* VO(PO4) [P4/n]: r2SCAN+U formation energy -2.40 eV/atom [experiment: VO(PO4) (phase not stated): formation enthalpy -1658.5 kJ/mol (298 K)]
* Li2Ni2Tc2O7 [C2/m]: r2SCAN+U formation energy -1.68 eV/atom
* trigonal F2LiNa [P-3m1, No. 164]: DFT-r2SCAN formation energy -3.00 eV/atom
* monoclinic F11K3Si2 [C2/m, No. 12]: r2SCAN+rVV10 formation energy -3.43 eV/atom
* trigonal Au3CsO2 [P-3m1, No. 164]: DFT-r2SCAN formation energy -0.46 eV/atom
* cubic BaCs2O6Xe [Fm-3m, No. 225]: DFT-r2SCAN formation energy -0.97 eV/atom
* tetragonal CsFeO2 [I-42d, No. 122]: r2SCAN+U+rVV10 formation energy -1.79 eV/atom
* cubic Co6IrPt [Fm-3m, No. 225]: DFT-r2SCAN formation energy -0.03 eV/atom